Computed values

silver [Fm-3m], isolated 0.44 nm thick (110) slab, thickness 3 ML, temperature 300 K, current direction [1-10], resolved by atomic-sphere weights | r²SCAN | share of the ballistic conductance (layer 1 from the top) 33.8 % | share of the ballistic conductance (layer 2 from the top) 32.4 %
bare molybdenum(110), reaction Ta(NtBu)(NMe2)3 → Ta(NMe2)3* + NtBu* (Ta(NtBu)(NMe2)3 = (tert-butylimido)tris(dimethylamido)tantalum), surface cell area 1.12 nm², p = 10 Pa | transition-state theory on r²SCAN+rVV10 (remark: this method missed its lab check on sticking probabilities; crowded by its periodic images; with estimated vibrations) | log10 of the prefactor of the reaction from the adsorbed state in s⁻¹ (250 °C) 13.3 | log10 of the rate constant of the reaction from the adsorbed state in s⁻¹ (250 °C) 5.7